DFT results

O-deficient site (V_O) with added S close to the a-HfO2/a-In2O3 interface, 0.6 Å into the a-In2O3 from interface 1 by HSE06 hybrid DFT (remark: one site in one model; shallow levels aren't counted; the passivant doesn't stay bonded at the defect; includes a wider rearrangement of the stack; a more oxidized form may be more stable) => stable charge with the Fermi level at the VBM of amorphous In2O3 6 e